First-principles data

## SrLaCu2 (R3m)
r2SCAN+rVV10 results
average volume per atom: 29.0 Å^3/atom

## CoGa4RuSc3 (P-6)
r2SCAN meta-GGA results
average volume per atom: 16.4 Å^3/atom

## AlPd8 (I4/mmm)
r2SCAN meta-GGA results
average volume per atom: 14.7 Å^3/atom

## AsLaNi (P6_3/mmc)
r2SCAN meta-GGA results
average volume per atom: 20.5 Å^3/atom

## Bi2K3Te6Ti (C2/m)
r2SCAN+rVV10 results
average volume per atom: 34.4 Å^3/atom

## NiRbS3Y (P2_1/m)
r2SCAN+rVV10 results
average volume per atom: 25.7 Å^3/atom

## B4In5Ir9 (P-62m)
r2SCAN meta-GGA results
average volume per atom: 15.6 Å^3/atom

## AsNiSr (P-6m2)
r2SCAN meta-GGA results
average volume per atom: 21.5 Å^3/atom

## CuLa2Mg4Pd (Amm2)
r2SCAN meta-GGA results
average volume per atom: 23.6 Å^3/atom

## Ti2PtN (R-3m)
r2SCAN meta-GGA results
average volume per atom: 12.7 Å^3/atom

## Ba2Bi2Si4O13 (C2/c)
r2SCAN meta-GGA results
average volume per atom: 14.4 Å^3/atom

## Y6Sb2AsSe3 (C2/m)
r2SCAN+rVV10 results
average volume per atom: 25.8 Å^3/atom